First-principles data

DFT-PBEsol gives Al4P3N (space group P-43m, #215) an E_form of -0.6 eV atom⁻¹.